DFT results

Crystal	Symmetry	Method	Remark	Result
HgCd3S3Se	P3m1, trigonal	optB88-vdW	-	elastic constant C44 11.66 GPa; Poisson's ratio (Hill average) 0.386; longitudinal speed of sound in a polycrystal 3.703 km/s; transverse speed of sound in a polycrystal 1.597 km/s; elastic Debye temperature 178.7 K
AlGa2N2As	I-4m2	MACE-MPA-0 (machine-learned potential)	doubtful: it relaxed to a cell whose proportions differ from the given one's by over 8%	elastic constant C44 37.68 GPa
cubic Cs2AgSbBr6	-	r2SCAN	-	elastic constant C44 8.67 GPa; Poisson's ratio (Hill average) 0.324; longitudinal speed of sound in a polycrystal 2.924 km/s; transverse speed of sound in a polycrystal 1.491 km/s; elastic Debye temperature 151.4 K
rock-salt ZrAs	-	r2SCAN+rVV10	-	elastic constant C44 39.78 GPa